{"formula": "c-silicon", "case": "(Sn_Si + C_i) complex, charge -1, spin 1/2, about Cs symmetry, nucleus: Si with 4 Si at 2.33 to 2.36 Å, 3.72 Å from the atom with the most spin, mean of 2 alike", "xc": "r²SCAN on HSE06 geometries", "remark": "probably depends on the cell's size; the isotropic part lacks core polarization", "²⁹Si isotropic hyperfine coupling constant [MHz]": -20.6, "axial spin-dipolar term b of the ²⁹Si A-tensor (A∥ = a_iso + 2b) [MHz]": -2.68}